First-principles data

formula; case; theory; nearest-neighbor Ru-S distance (charge state +1) [angstrom]; Ru displacement from the ideal lattice site, charge state +1 [angstrom]; nearest-neighbor Ru-S distance (charge state -1) [angstrom]; Ru displacement from the ideal lattice site, charge state -1 [angstrom]
greenockite (CdS); Ru-for-Cd substitution; r2SCAN+rVV10; 2.29; 0.12; 2.39; 0.02